We ran ωB97M-V//ωB97X-D3(BJ) on gaseous IrF (name: iridium monofluoride) and found that its contribution of iridium 6s atomic orbitals to the molecular orbital holding the excess electron in the relaxed anion is 55 %, its contribution of iridium 5d atomic orbitals to the molecular orbital holding the excess electron in the relaxed anion is 16 %, its contribution of fluorine 2p atomic orbitals to the molecular orbital holding the excess electron in the relaxed anion is 12 %, its portion of the geometry-optimised anion's extra-electron orbital falling outside the shells occupied in the free atoms is 15 % and its root-mean-square (RMS) radius of the orbital occupied by the extra electron in the geometry-optimized anion is 1.8 angstrom.